DFT results

Task: estimate the r²SCAN result for MgPtSi in Pnma.
Answer: mean Bader charge (Mg) 1.65 e, mean Bader charge (Pt) -2.12 e and mean Bader charge (Si) 0.46 e